formula	system	method	remark	total energy minus that of the polar form [meV per 4-atom cell]
2D GeS (monolayer, SnS prototype)	at +4% strain along the zigzag axis with the other axis held, in a form with no polar shift, on the polar form's lattice	r²SCAN+rVV10	not checked against measurements	811.30
SnS-type phase of monolayer SnS	at +2% strain along the zigzag axis with the other axis held, in a form with the cell's two metals shifted opposite ways, on the polar form's lattice	DFT-r2SCAN	not checked against measurements	97.19
2D GeSe (monolayer, SnS prototype)	non-polar counterpart constrained to the polar unit cell, with -4% strain applied biaxially	DFT-r2SCAN	not checked against measurements; the gap closes away from the polar form, so it's sensitive to the k-mesh	510.74